First-principles data

Within r²SCAN, the scandium nickel aluminum silicide Sc2NiAl4Si2 (space group #139) is found to have a minimum nickel–aluminum bond distance d_min of 2.39 Å, a minimum aluminum–silicon bond distance d_min of 2.66 Å and a minimum scandium–silicon bond distance d_min of 2.71 Å.
the potassium sodium lithium iodide K3Na2LiI6 (space group #12) was studied in r2SCAN+rVV10, where its minimum lithium–iodine bond distance d_min equals 3.12 Å, its minimum sodium–iodine bond distance d_min equals 3.22 Å and its minimum potassium–iodine bond distance d_min equals 3.43 Å.
Sr8CaMg2 intermetallic (space group #12) was studied in r²SCAN, where its average Bader volume per Sr atom equals 37.0 Å3, its average Bader volume per Ca atom equals 81.8 Å3 and its average Bader volume per Mg atom equals 75.8 Å3.
Within r²SCAN, Zr3Pd4Bi4 (space group Pm) is found to have a formation enthalpy of -0.49 eV atom⁻¹.
Within r²SCAN, the lithium actinium iridium oxide LiAcIrO5 (space group #15) is found to have an energy above the hull (EAH) of 10 meV atom⁻¹, an atomization energy per atom of 5.31 eV atom⁻¹, a mass density of 8.20 g/cm^3 and a formation energy with SOC of -2.018 eV atom⁻¹.
Within r2SCAN+U, Sr2FeGeO6 (space group Fm-3m) is found to have a reflectivity at 450 nm of 19 %, a reflectivity at 550 nm of 11 %, a reflectivity at 633 nm of 8 % and a reflectivity at 650 nm of 7 %.
MgZrNi (space group Cmcm) was studied in r²SCAN, where its magnitude of the Zr quadrupole coupling constant equals 14.2 MHz, its maximum zirconium nuclear quadrupole resonance (NQR) frequency equals 4.05 MHz, its electric field gradient V_zz at Ni equals 5.21 ×10²¹ V/m², its η_Q(Ni) equals 0.13, its magnitude of the Ni quadrupole coupling constant equals 20.4 MHz and its maximum nickel nuclear quadrupole resonance (NQR) frequency equals 10.2 MHz.
Ba3Fe3N5 (space group P-1) was studied in r²SCAN, where its Ba-5d N(E_F) per eV per Ba atom equals 0.070, its Fe-3d N(E_F) per eV per Fe atom equals 0.31 and its N-2p N(E_F) per eV per N atom equals 0.17.